| Compound | Symmetry | System | Theory | Remark | Result |
|---|---|---|---|---|---|
| Sc- and H-doped o-ZrO2 (Pca2₁), Sc on 6.25% of cation sites and H on 3.12% of anion sites | - | fully relaxed, single Zr30Sc2O62H2 SQS | r²SCAN+rVV10 | - | ECN of H 3.0; average bond length l_av of H 2.195 angstrom |
| ordered Ge0.25Si0.75 | P-4m2 | Cu substituting for Si, ordered alloy, Wyckoff position 2g with 2 Si and 2 Ge neighbors at an average distance of 2.38 Å | DD-RSH-CAM | may be too deep; less sure for a partly filled d or f shell; a charge may not be stable; this method missed its lab check | (−/2−) CTL below the CBM 0.02 eV |
| TiSi2 | Fddd | S trapped at a vacancy of Si | PBEsol on rescaled r²SCAN geometries | not checked against measurements; the lowest interstitial has a host atom off its site, which may take a high barrier to reach | log₁₀ c_v for 50% S trapping at 400 °C (c_v in vacancies per host atom) -40.6; log₁₀ c_v for 50% S trapping at 800 °C (c_v in vacancies per host atom) -25.3 |
| cobalt at the Σ5 (001) twist grain boundary in face-centered cubic iridium | - | Ir substitutional site, 1.2 Å off the boundary plane, 1 solute/0.74 nm² | r²SCAN | this method missed its lab check | ΔE_seg (bulk Ir substitutional reference, negative = exothermic segregation) -0.06 eV |
| bare (111)-oriented aluminum surface | - | Co atom (bonded to 4 C, and to 3 Al of the surface) of intact adsorbed CoCp(CO)2, 0.91 nm⁻² coverage | PBEsol ΔSCF on r²SCAN+rVV10 geometries | its lab check passed, but had no case like this; partly dissociated, with a bond stretched by over 18%; its calibration, in a metal, may not carry over; less sure for a transition metal in a compound | binding energy of the Co 2p3/2 photoemission line (zero at the Fermi level, calibrated using one measured line) 779.37 eV |
| bare (111)-oriented platinum surface | - | C atom (in C2H5; bonded to 2 H and C, and to Pt of the surface; one of 2 alike) of reacted GaEt3 (split into C2H5Ga (on Pt) and 2 × C2H5 (on Pt)), 0.94 nm⁻² coverage | RPBE ΔSCF on r²SCAN+rVV10 geometries | not checked against measurements; other products may be lower | core-level C 1s binding-energy shift (relative to C bonded to 2 H, C and Ga in gaseous GaEt3, after adding the adsorbate-free surface's work function) -0.58 eV |
| amorphous SiO2 with 4.1 OH per nm² | - | reaction O-H* + O-B(OH)2* → (O)2B(OH)* + H2O (condensation; following O-H* + BCl3 → O-BCl2* + HCl and then O-BCl2* + H2O → O-BCl(OH)* + HCl and then O-BCl(OH)* + H2O → O-B(OH)2* + HCl; the grafted B is bonded to one O of the surface), 1.45 nm² cell | ωB97M-V//r²SCAN+rVV10 with a CCSD(T) cluster correction | not checked against measurements; one patch of a glass that a learned potential made | reaction energy with products at infinite separation 0.30 eV; ΔE(ads. products), pre-desorption reaction energy -0.12 eV; energy of desorption of the gaseous product 0.41 eV |
| zinc-blende GaAs | F-43m | Pt on Ga's site, charge +1, no free-carrier scattering, 1e20 defects/cm³, 300 K, relaxation-time approximation | PBEsol (partly with r²SCAN force constants) + T-matrix and Boltzmann transport | the same calculation in r2SCAN missed its lab check on dopants that give free carriers; the defect's scattering is probably a little low; rough, as its electronic state depends on the k-points; the force constants are rough; sensitive to a small gap between the defect's levels | ν at 50% cumulative κ_L 2.0 THz; cutoff phonon mean free path for 50% accumulation of κ_lat 54 nm |
| AlN | P6_3mc | cleavage through a sheet of Sn on Al sites in the (10-10) plane, hexagonal wurtzite, tin sheet concentration 1.62 atoms per nm² or 1 for every 4 primitive 2D cells, uncharged cell, split between atomic planes spaced 1.79 Å, each surface exposing both Al and N | r²SCAN | - | largest site magnetic moment with the two halves pulled rigidly apart by 0.25 Å 0.20 μ_B; largest site magnetic moment with the two halves pulled rigidly apart by 0.45 Å 0.23 μ_B; largest site magnetic moment with the two halves pulled rigidly apart by 0.65 Å 0.23 μ_B; largest site magnetic moment with the two halves pulled rigidly apart by 0.9 Å 0.22 μ_B; largest site magnetic moment with the two halves pulled rigidly apart by 1.4 Å 0.24 μ_B; largest site magnetic moment with the two halves pulled rigidly apart by 2.2 Å 0.24 μ_B |
| vacant O site near the interface of SiO2 on 4H-SiC (0001) and (000-1) | - | 0.7 Å deep in amorphous SiO2 measured from interface 2, SiO2 on the (000-1) C face of 4H-SiC | TASK | one site in one model; one charge is only metastable; the same calculation in HSE06 missed its lab check | (+1/0) charge transition level above the VBM of 4H-SiC -0.74 eV; (0/-1) charge transition level above the VBM of 4H-SiC 3.55 eV |
| reaction Ti(N(CH3)2)3(Cp)* + H* → Ti(N(CH3)2)3* + CpH* on N/Ti-terminated TiN(100) | - | - | RPBE//rev-vdW-DF2 | this method puts whole depositions too far uphill | ΔE_r (each adsorbed species calculated separately) -1.26 eV |
| Cu | Fm-3m | kink in the step along [1-10] on the (110) surface, using the kinked (15 17 -3) surface without reconstruction, kink separation 7.6 Å, terraces of width 9.5 Å | RPBE on rescaled PBEsol geometries | the same calculation in r2SCAN+rVV10 missed its lab check; not converged with the slab's thickness or the k-mesh | estimated mean separation of thermally excited kinks (25 °C, independent-kink approximation) 33 nm |
| fluorinated α-phase Al2O3(0001) with 10.2 F per square nanometre | - | ligand transfer F* + HCl → Cl* + HF, which hands Cl to a top Al atom (originally bonded to 2 O and 2 F), 1.37 nm^2 surface supercell | RPBE//r²SCAN+rVV10 | not checked against measurements; the starting site has a lower form | most strongly bound state energy found, relative to the isolated reactants 0.03 eV; ΔE_r from the lowest-energy bound state found to the separated products 0.22 eV |
| InGaZnO4 | P2/m | defect pair of Sn substituting for Ga and a missing In atom, cation-ordered structure, In site coordinated by 6 O, average distance 2.19 Å, total magnetic moment 2 μB for q = 0 and 1 μB for q = -1 | HISS | one charge is never the lowest (negative U); the same atoms are lower as another defect; such values missed their lab check | full width at half maximum of the emission band at 0 K for electron capture at charge 0 0.53 eV |
| reaction MoHCp(CO)3* → MoH(CO)3* + (Cp)* on Mo(110) precovered with 11.4 O per nm² | - | cell cross-section 1.75 nm^2 | harmonic transition-state theory on RPBE//rev-vdW-DF2 | a bond is so stretched that an adsorbate may be little more than its pieces; it may split as it lands; the layer has a lower arrangement that the search missed; the barrier may be far too high, as the path may not begin at the reactant's lowest pose; the layer rearranges into a higher form than its reference, and a lower one may exist; DFT didn't follow the whole path; may be too fast, as any rise to the separated fragments isn't counted | log₁₀ of the forward rate constant k_f (s⁻¹) at 200 °C -35.8; log₁₀ of the forward rate constant k_f (s⁻¹) at 300 °C -27.2; log₁₀ of the forward rate constant k_f (s⁻¹) at 400 °C -21.2 |
| OH on unpassivated, bare Au(111) | - | non-dissociative adsorption, θ = 0.86 nm⁻² | vdW-DF2 | the same calculation in r2SCAN+rVV10 missed its lab check; the real surface's reconstruction is left out | E_ad (negative values indicate attraction to the surface) -2.20 eV |